We ran MACE-MPA-0 (machine-learned potential) on the copper aluminum silicide Cu₂AlSi₂ (P-3m1, trigonal) and found that its lowest optical phonon at the zone centre (negative if imaginary) is -69.37 cm⁻¹.
When intermetallic Hf₂NiIr (Fm-3m, cubic) is calculated with WC (remark: doubtful), the mean Fermi velocity is 4.464 10⁵ m/s.